Simulation summary

Crystal, Space group, Theory, Calculated E_gap [eV], experimental value
hawleyite (CdS), -, GW (G₀W₀@PBE), 2.2, "band gap 2.4 eV (zincblende, 300 K, direct)"
LiTaO3, "Cmcm, No. 63", hybrid DFT (HSE06), 5.3, LiTaO3 (R3c): band gap 4.7 eV